{"compound": "Rb2PbF6", "space_group": "P-3m1", "method": "DFT (r2SCAN)", "net moment [μB per atom]": 0.00}
{"compound": "Heusler Fe2VAl", "method": "DFT (r2SCAN)", "net moment [μB per atom]": 0.00}
{"compound": "Mg2Zn3SeS4", "space_group": "I-4m2, #119", "method": "DFT (r2SCAN)", "net moment [μB per atom]": 0.00}
{"compound": "CsScO2", "space_group": "Fd-3m, #227", "method": "DFT (r2SCAN)", "net moment [μB per atom]": 0.00}
{"compound": "Na2TiF6", "space_group": "P321, #150", "method": "r2SCAN+rVV10", "net moment [μB per atom]": 0.00}
{"compound": "CsAg2TaSe4", "space_group": "Ama2", "method": "r2SCAN+rVV10", "net moment [μB per atom]": 0.00}
{"compound": "Cs3AlF6", "space_group": "Fm-3m, #225", "method": "PBE0", "net moment [μB per atom]": 0.00}
{"compound": "Sr2BiBr", "space_group": "R-3m, #166", "method": "r2SCAN+rVV10", "net moment [μB per atom]": 0.00}
{"compound": "Ir2ZnB2", "space_group": "I4/mmm, #139", "method": "DFT (r2SCAN)", "net moment [μB per atom]": 0.00}
{"compound": "Heusler Pd2HfAl", "space_group": "Fm-3m", "method": "DFT (r2SCAN)", "net moment [μB per atom]": 0.00}